Computed values

Compound & Symmetry & System & Method & Remark & Result & expt. \\
\hline
C$_2$HfSi & Pmm2 & - & DFT-r2SCAN & - & density of states N(E) averaged over approximately E$_F$ ± 0.2 eV 0.343 states/eV per atom; ⟨v$_F$⟩ 6.227 10⁵ m/s & - \\
BiFeTe$_2$Zr$_2$ & P$\bar{4}$m2 & under biaxial strain of +1.5% in the (001) plane & DFT-PBEsol & - & density of states N(E) averaged over approximately E$_F$ ± 0.2 eV 0.809 states/eV per atom; spin polarisation of the electronic states near the Fermi level -21.23 %; highest spin moment of any atom 2.480 μ_B; ΔE vs. the undeformed cell 4.229 meV atom⁻¹; average in-plane normal stress (+ tensile, − compressive) 2.127 GPa & - \\
Ag2Cl3 & R-3c & - & GFN1-xTB (tight binding) & - & density of states N(E) averaged over approximately E$_F$ ± 0.2 eV 1.183 states/eV per atom & - \\
Fe & Fm-3m & - & DFT-PBE & doubtful & density of states N(E) averaged over approximately E$_F$ ± 0.2 eV 1.620 states/eV per atom; ⟨v$_F$⟩ 3.771 10⁵ m/s; modulus of rigidity (Hill average) 173.3 GPa; VRH Young's modulus 432.1 GPa; c$_{11}$ 425.0 GPa; c$_{12}$ 213.9 GPa & Fe (Im-3m): Young's modulus 210 GPa (welded); Fe (bcc, Im-3m): shear modulus 81.6 GPa \\
NbSe$_2$ & - & 2D slab, biaxial strain ε$_∥$ = +0.75% & DFT-r2SCAN & - & density of states N(E) averaged over approximately E$_F$ ± 0.2 eV 0.917 states/eV per atom; ΔE vs. the undeformed cell 1.101 meV atom⁻¹; mean normal membrane stress (tension positive) 0.946 N/m & - \\
PbSiSn & C2/m & - & LAK & - & density of states N(E) averaged over approximately E$_F$ ± 0.2 eV 0.332 states/eV per atom & - \\
B$_8$FeMn & P2/m & - & DFT-PBE & - & density of states N(E) averaged over approximately E$_F$ ± 0.2 eV 0.186 states/eV per atom; spin polarisation of the electronic states near the Fermi level -11.09 %; highest spin moment of any atom 0.532 μ_B & - \\
TiMoN2 & P-6m2 & +2% biaxial strain in the (0001) plane, other dimensions held & DFT-PBE & - & density of states N(E) averaged over approximately E$_F$ ± 0.2 eV 0.372 states/eV per atom; ⟨v$_F$⟩ 1.969 10⁵ m/s & - \\